Q: What does r2SCAN+U give for AlMnO4 [I41md]?
A: The calculated band gap is 0.00 eV.

Task: estimate the HSE06 result for NpTl3Ge2Se6 [C2/m].
Answer: calculated band gap 0.00 eV

Q: What does r2SCAN+rVV10 give for LiGeCl3 [R3m]?
A: The calculated band gap is 4.54 eV.

Q: What does HSE06 give for GaCeKS4 [P21/m]?
A: The calculated band gap is 1.26 eV.